Task: estimate the r²SCAN on r²SCAN+rVV10 geometries result for a C atom (in a molecule with no bond to the surface; bonded to 3 H and N; one of 10 alike) of intact adsorbed Ta(NMe2)5 on Si(100)-(2×1), with one H on each dimer atom (coverage 0.85 per nm²).
Answer: Bader charge of C (ground state) 0.37 e, Bader charge of C (with the core hole, counting its charge) -0.74 e, adsorbate's gain of Bader electrons with the core hole (which overstates the charge transfer) 0.09 and range of the initial-state C 1s shifts over the like atoms (highest less lowest) 0.40 eV